ordered Ta0.5Nb0.5N in No. 187 was studied in PET-MAD-S 1.6 (machine-learned potential), where its min. optical phonon freq. at Γ (imag. as negative) equals 152.1 cm-1.
Within MACE-MPA-0 (machine-learned potential), yttrium niobate in No. 4 is found to have a min. optical phonon freq. at Γ (imag. as negative) of 95.27 cm-1.
Co3Ag in No. 139 was studied in EAM (force field), where its min. optical phonon freq. at Γ (imag. as negative) equals 140.4 cm-1.
Within PBEsol, SnSi2Ge3 in No. 156 is found to have a min. optical phonon freq. at Γ (imag. as negative) of 48.54 cm-1.